formula & case & functional & remark & result \\
\hline
α-cristobalite SiO2(101) with 4.9 single silanols per nm² & etch step (*O)3Si(OH) + HCl(g) → (*O)2SiCl(OH) + *OH (HCl breaking the Si-O back bond), 1.63 nm² cell & HSE06-D3(BJ)//r2SCAN+rVV10 & not checked against measurements & adsorption energy of the reactant in the initial state, negative when bound -0.44 eV; energy change from the separated reactants to the product 0.82 eV; reaction energy ΔE = E(product) − E(separated reactants), most favorable site found 0.03 eV \\
dimer-reconstructed Si(100)-(2×1) surface with each dimer atom capped by one I & etch step (*Si)2(*SiI)SiI + HI(g) → (*Si)2SiI2 + *SiHI (HI breaking the Si-Si dimer bond), cell area 1.18 nm² & r2SCAN+rVV10 & not checked against measurements; includes the strain of a crowded layer & adsorption energy of the reactant in the initial state, negative when bound -0.23 eV; energy change from the separated reactants to the product 1.52 eV \\
H-saturated Si(001)-(2×1) surface & reaction GeH3SiH3(g) + H* → GeH3* + SiH4(g) (exchange with a surface group; the molecule's Ge atom gives one of its own H atoms to the leaving group, and takes the surface's) at a surface Ge atom next to Ge, simulation cell of area 2.36 nm² & HSE06-D3(BJ)//r2SCAN+rVV10 with a CCSD(T) cluster correction & not checked against measurements & pre-reaction adsorption energy (negative = energetically favorable) -0.49 eV; E(separated products) − E(separated reactants) -0.54 eV; ΔE (separated reactants → adsorbed products, before desorption) -0.74 eV; ΔE for desorption of the volatile product 0.21 eV \\
β-Si3N4(0001) passivated by 6.0 NH2 and 6.0 NH per nm² & etch step (*N)2(*NH)Si(NH2) + SF4(g) → (*N)2(*NH)SiF + SF3(NH2)(g) (SF4 replacing NH2), cell area 1.50 nm² & HSE06-D3(BJ)//r2SCAN+rVV10 & not checked against measurements & adsorption energy of the reactant in the initial state, negative when bound -0.54 eV; E_rxn, isolated reactants to isolated products -1.41 eV; reaction energy before product desorption, relative to the separated reactants -2.19 eV; desorption energy of the gaseous reaction product 0.78 eV \\
bare a-HfO2 & etch step Cl2(g) → Cl (on 1 Hf and 1 O) + Cl (on 1 Hf) (Cl2 breaking its Cl-Cl bond), cell area 1.19 nm² & HSE06-D3(BJ)//r2SCAN+rVV10 & not checked against measurements; one patch of a glass that a learned potential made & adsorption energy of the reactant in the initial state, negative when bound -0.74 eV; energy change from the separated reactants to the product -1.54 eV \\
a-Al2O3 surface, F surface density 7.2 nm⁻² & ligand transfer F* + AlCl(CH3)2 → Cl* + AlF(CH3)2, which hands Cl to a top Al atom (originally bonded to 2 O and 2 F), cell area 1.11 nm² & r2SCAN+rVV10 & not checked against measurements; one patch of a glass that a learned potential made; the surface is metastable, as it has a lower form & adsorption energy of the reactant in the initial state, negative when bound -1.98 eV; E_rxn, isolated reactants to isolated products 0.02 eV; reaction energy before product desorption, relative to the separated reactants -1.25 eV; desorption energy of the gaseous reaction product 1.27 eV \\
clean GaAs(001)-β2(2×4) & reaction PH3(g) → PH2* + H* (dissociative adsorption) at the two atoms of one dimer (bare As and bare As), the dimer is a top one, 2.55 nm² cell & rev-vdW-DF2//r2SCAN+rVV10 & not checked against measurements & ΔE_ads before reaction (negative if bound) -0.62 eV; energy change on going from the separated reactants to the product 0.33 eV \\
(100) surface of β-ZrF4 & ligand transfer F* + HCl → Cl* + HF, which hands Cl to a top Zr atom (originally bonded to 6 F), cell area 1.54 nm² & rev-vdW-DF2//r2SCAN+rVV10 & not checked against measurements & adsorption energy of the reactant in the initial state, negative when bound -0.48 eV; E_rxn, isolated reactants to isolated products 0.27 eV; reaction energy before product desorption, relative to the separated reactants -0.09 eV; desorption energy of the gaseous reaction product 0.36 eV \\
clean p(2×2)-reconstructed Ge(100) surface with buckled dimers & etch step CCl4(g) → CCl3 (on 1 Ge) + Cl (on 1 Ge) (CCl4 breaking its C-Cl bond), cell area 1.28 nm² & r2SCAN+rVV10 & not checked against measurements & adsorption energy of the reactant in the initial state, negative when bound -0.46 eV; energy change from the separated reactants to the product -2.91 eV \\
ZnF2(110) & ligand transfer F* + AlCl(CH3)2 → Cl* + AlF(CH3)2, which hands Cl to a top Zn atom (originally bonded to 5 F), cell area 1.65 nm² & r2SCAN+rVV10 & not checked against measurements & adsorption energy of the reactant in the initial state, negative when bound -2.22 eV; reaction energy before product desorption, relative to the separated reactants -1.90 eV; ΔE (separated reactants → separated products, most stable surface structure found) -0.47 eV \\
H-covered 4H-SiC(0001) & reaction SiH4(g) + H* → SiH3* + H2(g) (exchange with a surface group; the molecule's Si atom gives one of its own H atoms to the leaving group, and takes the surface's) at a surface Si atom, surface supercell of 0.98 nm² & ωB97M-V//r2SCAN+rVV10 with a CCSD(T) cluster correction & not checked against measurements & ΔE_ads before reaction (negative if bound) -0.17 eV; energy of reaction between isolated reactants and isolated products 1.94 eV; reaction energy ΔE, separated reactants → adsorbed products (before desorption) 1.89 eV; energy cost of desorbing the gaseous product from the surface 0.05 eV \\